We ran r2SCAN on Ba2GdSbO6 (space group R-3) and found that its Gd magnetic moment is 6.83 μB.
We ran r2SCAN on Zr2MnCu (space group P4/mmm) and found that its Zr magnetic moment is -0.48 μB, its Mn magnetic moment is 3.62 μB and its Cu magnetic moment is -0.04 μB.